{"formula": "F–Si pair (neutral atoms, isolated)", "case": "lowest electronic state found, relative to the separate atoms", "xc": "scalar-relativistic CCSD(T)", "remark": "not checked against measurements", "V(r = 0.1 Å) [eV]": 9482.9, "V(r = 0.125 Å) [eV]": 6661.2, "V(r = 0.15 Å) [eV]": 4928.7, "V(r = 0.2 Å) [eV]": 2965.5, "V(r = 0.25 Å) [eV]": 1897.1, "V(r = 0.3 Å) [eV]": 1256.9}
{"formula": "Na–Xe pair (neutral atoms, isolated)", "case": "lowest electronic state found, relative to the separate atoms", "xc": "scalar-relativistic ωB97M-V", "remark": "not checked against measurements", "V(r = 3.25 Å) [eV]": 0.153, "V(r = 3.5 Å) [eV]": 0.096, "V(r = 3.75 Å) [eV]": 0.063}
{"formula": "Y–Xe pair (neutral atoms, isolated)", "case": "lowest electronic state found, relative to the separate atoms", "xc": "scalar-relativistic PBE0", "remark": "not checked against measurements", "V(r = 0.8 Å) [eV]": 628.2, "V(r = 0.9 Å) [eV]": 404.4, "V(r = 1 Å) [eV]": 272.9, "V(r = 1.1 Å) [eV]": 189.4, "V(r = 1.2 Å) [eV]": 133.5, "V(r = 1.3 Å) [eV]": 94.95}
{"formula": "K–Sn pair (neutral atoms, isolated)", "case": "lowest electronic state found, relative to the separate atoms", "xc": "scalar-relativistic PBE0", "remark": "not checked against measurements", "V(r = 2 Å) [eV]": 4.407, "V(r = 2.2 Å) [eV]": 2.004, "V(r = 2.4 Å) [eV]": 0.377, "V(r = 2.6 Å) [eV]": -0.566, "V(r = 2.8 Å) [eV]": -1.076}
{"formula": "P–Br pair (neutral atoms, isolated)", "case": "lowest electronic state found, relative to the separate atoms", "xc": "scalar-relativistic MP2", "remark": "not checked against measurements", "V(r = 0.45 Å) [eV]": 1431.7, "V(r = 0.5 Å) [eV]": 1074.3, "V(r = 0.6 Å) [eV]": 600.8, "V(r = 0.7 Å) [eV]": 355.3, "V(r = 0.8 Å) [eV]": 224.9, "V(r = 0.9 Å) [eV]": 148.9}
{"formula": "Zn–Sn pair (neutral atoms, isolated)", "case": "lowest electronic state found, relative to the separate atoms", "xc": "scalar-relativistic MP2", "remark": "not checked against measurements", "V(r = 0.8 Å) [eV]": 430.4, "V(r = 0.9 Å) [eV]": 271.7, "V(r = 1 Å) [eV]": 169.1, "V(r = 1.1 Å) [eV]": 105.0, "V(r = 1.2 Å) [eV]": 66.06, "V(r = 1.3 Å) [eV]": 42.03}
{"formula": "Ru–Sn pair (neutral atoms, isolated)", "case": "lowest electronic state found, relative to the separate atoms", "xc": "scalar-relativistic r²SCAN", "remark": "not checked against measurements", "V(r = 0.8 Å) [eV]": 606.9, "V(r = 0.9 Å) [eV]": 377.8, "V(r = 1 Å) [eV]": 243.6, "V(r = 1.1 Å) [eV]": 159.1, "V(r = 1.2 Å) [eV]": 104.2, "V(r = 1.3 Å) [eV]": 67.59}
{"formula": "B–Sc pair (neutral atoms, isolated)", "case": "lowest electronic state found, relative to the separate atoms", "xc": "scalar-relativistic LDA", "remark": "not checked against measurements", "V(r = 1.4 Å) [eV]": 0.652, "V(r = 1.5 Å) [eV]": -0.634, "V(r = 1.6 Å) [eV]": -1.464, "V(r = 1.8 Å) [eV]": -2.728}
{"formula": "Na–Se pair (neutral atoms, isolated)", "case": "lowest electronic state found, relative to the separate atoms", "xc": "scalar-relativistic MP2", "remark": "not checked against measurements", "V(r = 1.8 Å) [eV]": 1.549, "V(r = 2 Å) [eV]": -0.466, "V(r = 2.2 Å) [eV]": -1.681}
{"formula": "Pt–Hg pair (neutral atoms, isolated)", "case": "lowest electronic state found, relative to the separate atoms", "xc": "scalar-relativistic r²SCAN", "remark": "not checked against measurements", "V(r = 0.45 Å) [eV]": 8152.4, "V(r = 0.5 Å) [eV]": 5653.7, "V(r = 0.6 Å) [eV]": 2937.0, "V(r = 0.7 Å) [eV]": 1644.0, "V(r = 0.8 Å) [eV]": 960.2, "V(r = 0.9 Å) [eV]": 580.0}
{"formula": "free pair of neutral rhenium atoms", "case": "lowest electronic state found, relative to the separate atoms", "xc": "scalar-relativistic Hartree-Fock", "remark": "not checked against measurements; lacks spin-orbit coupling, which matters here", "V(r = 1.1 Å) [eV]": 170.4, "V(r = 1.2 Å) [eV]": 104.4, "V(r = 1.3 Å) [eV]": 64.63, "V(r = 1.4 Å) [eV]": 39.91, "V(r = 1.5 Å) [eV]": 25.14, "V(r = 1.6 Å) [eV]": 16.34}
{"formula": "H–Sb pair (neutral atoms, isolated)", "case": "lowest electronic state found, relative to the separate atoms", "xc": "scalar-relativistic Hartree-Fock", "remark": "not checked against measurements", "V(r = 0.6 Å) [eV]": 72.22, "V(r = 0.7 Å) [eV]": 44.98, "V(r = 0.8 Å) [eV]": 28.34, "V(r = 0.9 Å) [eV]": 17.53, "V(r = 1 Å) [eV]": 10.37, "V(r = 1.1 Å) [eV]": 5.662}
{"formula": "Cl–Sr pair (neutral atoms, isolated)", "case": "lowest electronic state found, relative to the separate atoms", "xc": "scalar-relativistic CCSD(T)", "remark": "not checked against measurements", "V(r = 2.2 Å) [eV]": -2.975}
{"formula": "Sn–Lu pair (neutral atoms, isolated)", "case": "lowest electronic state found, relative to the separate atoms", "xc": "scalar-relativistic MP2", "remark": "not checked against measurements", "V(r = 1.8 Å) [eV]": 9.053, "V(r = 2 Å) [eV]": 3.215, "V(r = 2.2 Å) [eV]": 0.484, "V(r = 2.4 Å) [eV]": -1.055, "V(r = 2.6 Å) [eV]": -1.960}
{"formula": "Si–Tl pair (neutral atoms, isolated)", "case": "lowest electronic state found, relative to the separate atoms", "xc": "scalar-relativistic ωB97M-V", "remark": "not checked against measurements", "V(r = 0.6 Å) [eV]": 931.1, "V(r = 0.7 Å) [eV]": 561.0, "V(r = 0.8 Å) [eV]": 348.5, "V(r = 0.9 Å) [eV]": 217.4}
{"formula": "Ca–Au pair (neutral atoms, isolated)", "case": "lowest electronic state found, relative to the separate atoms", "xc": "scalar-relativistic Hartree-Fock", "remark": "not checked against measurements", "V(r = 2.2 Å) [eV]": 0.402}
{"formula": "N–S pair (neutral atoms, isolated)", "case": "lowest electronic state found, relative to the separate atoms", "xc": "scalar-relativistic MP2", "remark": "not checked against measurements", "V(r = 0.1 Å) [eV]": 8464.4, "V(r = 0.125 Å) [eV]": 5951.1, "V(r = 0.15 Å) [eV]": 4408.5, "V(r = 0.2 Å) [eV]": 2664.4, "V(r = 0.25 Å) [eV]": 1715.6, "V(r = 0.3 Å) [eV]": 1143.3}
{"formula": "an isolated pair of neutral Sc and Se atoms", "case": "lowest electronic state found, relative to the separate atoms", "xc": "scalar-relativistic MP2", "remark": "not checked against measurements; less sure, as one determinant describes the pair poorly", "V(r = 1.2 Å) [eV]": 49.34}
{"formula": "C–In pair (neutral atoms, isolated)", "case": "lowest electronic state found, relative to the separate atoms", "xc": "scalar-relativistic LDA", "remark": "not checked against measurements", "V(r = 1 Å) [eV]": 45.90, "V(r = 1.1 Å) [eV]": 28.64, "V(r = 1.2 Å) [eV]": 17.40, "V(r = 1.3 Å) [eV]": 9.966, "V(r = 1.4 Å) [eV]": 5.037, "V(r = 1.5 Å) [eV]": 1.819}
{"formula": "Be–As pair (neutral atoms, isolated)", "case": "lowest electronic state found, relative to the separate atoms", "xc": "scalar-relativistic r²SCAN", "remark": "not checked against measurements", "V(r = 0.8 Å) [eV]": 64.71, "V(r = 0.9 Å) [eV]": 42.38, "V(r = 1 Å) [eV]": 28.41, "V(r = 1.1 Å) [eV]": 19.05, "V(r = 1.2 Å) [eV]": 12.51, "V(r = 1.3 Å) [eV]": 7.952}
{"formula": "O–Lu pair (neutral atoms, isolated)", "case": "lowest electronic state found, relative to the separate atoms", "xc": "scalar-relativistic r²SCAN", "remark": "not checked against measurements", "V(r = 0.5 Å) [eV]": 831.1, "V(r = 0.6 Å) [eV]": 453.2, "V(r = 0.7 Å) [eV]": 250.1, "V(r = 0.8 Å) [eV]": 138.8, "V(r = 0.9 Å) [eV]": 77.28, "V(r = 1 Å) [eV]": 42.70}
{"formula": "W–Ir pair (neutral atoms, isolated)", "case": "lowest electronic state found, relative to the separate atoms", "xc": "scalar-relativistic LDA", "remark": "not checked against measurements; lacks spin-orbit coupling, which matters here", "V(r = 1.8 Å) [eV]": -4.513, "V(r = 2 Å) [eV]": -7.114}
{"formula": "S–Hg pair (neutral atoms, isolated)", "case": "lowest electronic state found, relative to the separate atoms", "xc": "scalar-relativistic MP2", "remark": "not checked against measurements; less sure, as one determinant describes the pair poorly", "V(r = 0.6 Å) [eV]": 1026.6}
{"formula": "N–Si pair (neutral atoms, isolated)", "case": "lowest electronic state found, relative to the separate atoms", "xc": "scalar-relativistic LDA", "remark": "not checked against measurements", "V(r = 0.4 Å) [eV]": 501.9, "V(r = 0.45 Å) [eV]": 361.8, "V(r = 0.5 Å) [eV]": 266.9, "V(r = 0.6 Å) [eV]": 155.0, "V(r = 0.7 Å) [eV]": 96.78, "V(r = 0.8 Å) [eV]": 62.17}